First-principles data

TiV (P4/nmm) / r²SCAN+SOC / mean density of states in a window of roughly ±0.4 eV centred on EF 1.490 states/eV per atom
LaPdGaAl (R3m), cadmium substitutional on gallium (Cd_Ga), site fraction 1/8 / vdW-DF2 / mean density of states in a window of roughly ±0.4 eV centred on EF 0.739 states/eV per atom
CaPd₃Si₂ (Imm2), aluminum substitutional on silicon (Al_Si) (site 2 of 2), site fraction 1/12 / HSE / mean density of states in a window of roughly ±0.4 eV centred on EF 0.278 states/eV per atom
Hf3ZrO (P1) / r²SCAN / mean density of states in a window of roughly ±0.4 eV centred on EF 0.562 states/eV per atom
Ni₂Ge (P6₃/mmc) / BLYP / mean density of states in a window of roughly ±0.4 eV centred on EF 0.562 states/eV per atom
Ti4Mn3Fe (P4/mmm), Zr substituting for Ti (next to 8 Mn), 1 in 16 / r²SCAN (remark: doubtful) / mean density of states in a window of roughly ±0.4 eV centred on EF 0.905 states/eV per atom / electron spin polarization in an energy window around EF -54.14 % / M_tot per cell 12.83 μB / maximum site-projected spin moment 2.464 μB
Ba₂NiCu (R3m), neutral barium vacancy (V_Ba) (site 2 of 2), supercell of 28 atoms / DFT-LDA / mean density of states in a window of roughly ±0.4 eV centred on EF 0.832 states/eV per atom
Ba₄LaRu₃O₁₂ (R3̄m), iron substitutional on ruthenium (Fe_Ru) (site 1 of 2), site fraction 1/6 / r²SCAN+rVV10 (remark: not the ground state; doubtful: the run may have ended in a false, metastable or unconverged electronic or spin state) / mean density of states in a window of roughly ±0.4 eV centred on EF 0.251 states/eV per atom / electron spin polarization in an energy window around EF -91.77 % / M_tot per cell 12 μB / maximum site-projected spin moment 1.628 μB
Y₆Pt₁₃Ga₄ (Im3̄m), gold substitutional on platinum (Au_Pt) (next to 6 Y), site fraction 1/26 / r²SCAN / mean density of states in a window of roughly ±0.4 eV centred on EF 0.369 states/eV per atom
MnRh₂Al (Fm3̄m) / WC / mean density of states in a window of roughly ±0.4 eV centred on EF 0.574 states/eV per atom / electron spin polarization in an energy window around EF 80.21 % / maximum site-projected spin moment 3.343 μB
ordered CdS₀.₂₅Se₀.₂₅Te₀.₅ (Pmmm) / MS2 / mean density of states in a window of roughly ±0.4 eV centred on EF 0.294 states/eV per atom
Ti₃Al (Pm3̄n) / OFR2 / mean density of states in a window of roughly ±0.4 eV centred on EF 1.432 states/eV per atom